## BaIn$_2$Pb$_2$ (space group I4/mmm), wavelength: 300, thickness: 10
DFT (PBEsol) results
lowest principal plasma energy: 4.18 eV
reflectance R at λ = 300 nm: 69 %
negative of the ratio of the real to the imaginary part of the permittivity at 300 nm: 1.27
color coordinate L*: 83
CIELAB a*: 0.00
CIELAB b*: -1

## Na$_3$YHg$_4$ (space group Im$\bar{3}$m)
DFT (r2SCAN) results
atomic volume: 24.8 Å^3/atom